* BaInHO2 (P4/mmm): r²SCAN ρ_calc 6.54 g/cm^3, decomposition energy ΔEd (compound minus competing phases) 82 meV per atom
* LiZrPS (R3m): r²SCAN ρ_calc 3.57 g/cm^3, decomposition energy ΔEd (compound minus competing phases) 105 meV per atom
* KAg3Se2 (C2/m): r2SCAN+rVV10 ρ_calc 6.21 g/cm^3, decomposition energy ΔEd (compound minus competing phases) 12 meV per atom, cohesive energy per atom 3.12 eV per atom
* Au₅Ba₇P₇ (P6̄m2, No. 187), nonmagnetic calculation: PBE ρ_calc 6.82 g/cm^3, cohesive energy per atom 3.65 eV per atom, electronic density of states at the Fermi level N(EF) 0.03 per eV per atom
* Heusler GaCo₂Sc: r²SCAN ρ_calc 7.50 g/cm^3
* CsGeIO6 (P312): r2SCAN+rVV10 ρ_calc 4.78 g/cm^3, decomposition energy ΔEd (compound minus competing phases) 38 meV per atom, cohesive energy per atom 3.81 eV per atom
* Cu5ScS4 (P2/m), no spin: r²SCAN ρ_calc 5.09 g/cm^3, cohesive energy per atom 4.22 eV per atom
* CuNaS (P4/nmm, No. 129): r2SCAN+rVV10 ρ_calc 4.03 g/cm^3, decomposition energy ΔEd (compound minus competing phases) 41 meV per atom, cohesive energy per atom 3.54 eV per atom
* TiSnF8 (Amm2): r2SCAN+rVV10 ρ_calc 4.23 g/cm^3, cohesive energy per atom 4.68 eV per atom
* AsI₃ (arsenic triiodide) (P1̄, No. 2): r2SCAN+D4 ρ_calc 4.83 g/cm^3 [measured: AsI3 (hexagonal, R-3): density 4.73 g/cm³ (298 K)]
* BrF₅ (bromine pentafluoride) (I4, No. 79): r2SCAN+rVV10 ρ_calc 3.51 g/cm^3, decomposition energy ΔEd (compound minus competing phases) 10 meV per atom, cohesive energy per atom 2.01 eV per atom [measured: BrF5 (solid): density 3.09 g/cm³]
* NaFe2Cl7 (C2/c): r2SCAN+U+rVV10 ρ_calc 2.89 g/cm^3, decomposition energy ΔEd (compound minus competing phases) 51 meV per atom
* Al₁₂Ta₂Ti₃Si₃ (I4/mmm, No. 139): PBE ρ_calc 4.91 g/cm^3, decomposition energy ΔEd (compound minus competing phases) 23 meV per atom, cohesive energy per atom 4.70 eV per atom, electronic density of states at the Fermi level N(EF) 0.37 per eV per atom
* InGaF4 (P4/mbm): r2SCAN+rVV10 ρ_calc 5.02 g/cm^3, decomposition energy ΔEd (compound minus competing phases) 36 meV per atom, cohesive energy per atom 4.10 eV per atom
* AuTlS₂ (P4/mbm, No. 127): r2SCAN+rVV10 ρ_calc 7.98 g/cm^3, decomposition energy ΔEd (compound minus competing phases) 10 meV per atom, cohesive energy per atom 3.31 eV per atom
* AgSr₄PSe₂ (Cmmm, No. 65): r²SCAN ρ_calc 4.23 g/cm^3, decomposition energy ΔEd (compound minus competing phases) 73 meV per atom, cohesive energy per atom 3.87 eV per atom
* Cr2Pt4Ge (I4/mmm): PBE ρ_calc 14.57 g/cm^3, decomposition energy ΔEd (compound minus competing phases) 14 meV per atom, cohesive energy per atom 5.22 eV per atom, electronic density of states at the Fermi level N(EF) 0.71 per eV per atom
* MgMnS2 (R-3m): r²SCAN ρ_calc 3.37 g/cm^3, decomposition energy ΔEd (compound minus competing phases) 38 meV per atom, cohesive energy per atom 4.07 eV per atom
* PbSrBa (Pnma, No. 62): r²SCAN ρ_calc 5.64 g/cm^3, decomposition energy ΔEd (compound minus competing phases) -21 meV per atom, cohesive energy per atom 2.97 eV per atom
* MoCrLi₂S₄ (P2/m, No. 10): r²SCAN ρ_calc 3.72 g/cm^3, decomposition energy ΔEd (compound minus competing phases) 61 meV per atom, cohesive energy per atom 4.17 eV per atom
* CrSeBr (chromium selenide bromide) (I4₁md, No. 109): r²SCAN ρ_calc 4.95 g/cm^3, cohesive energy per atom 3.40 eV per atom
* AlCr₂VZr₂ (Cmcm, No. 63): r²SCAN ρ_calc 5.88 g/cm^3, decomposition energy ΔEd (compound minus competing phases) 89 meV per atom, cohesive energy per atom 4.55 eV per atom, electronic density of states at the Fermi level N(EF) 0.90 per eV per atom
* FeNa₂Cl₄ (Pbam, No. 55): r2SCAN+U ρ_calc 2.63 g/cm^3, decomposition energy ΔEd (compound minus competing phases) 4 meV per atom
* PaLi₇O₆ (R3, No. 146): r2SCAN+rVV10 ρ_calc 4.35 g/cm^3, cohesive energy per atom 5.03 eV per atom